Li9BiSb2 (space group Immm, No. 71) | DFT-r2SCAN (remark: doubtful) | electron band mass 0.34 mₑ
Ta2Mn3Al (space group P4/mmm, No. 123), biaxial ε∥ = -1.2%, (110) plane | rMS-RPBEl | density of electronic states g(E) within roughly 0.2 eV on either side of the Fermi level 0.641 states/eV per atom | spin polarisation near the Fermi level -73.32 % | largest on-site spin moment 1.005 μ_B | ΔE vs. the undeformed cell 5.436 meV/atom | mean in-plane normal stress in the tension-positive convention -5.143 GPa